Computed values

crystal & method & remark & migration barrier of the pair of substitutional Re and a vacancy on Ru sites (along [1-210]) [eV] & migration barrier of the pair of substitutional Re and a vacancy on Ru sites (along [10-1-1]) [eV] \\
\hline
Re diffusion along the (10-12)[1-210] symmetric tilt grain boundary in hcp Ru & r2SCAN & this method missed its lab check & 2.28 & 2.71 \\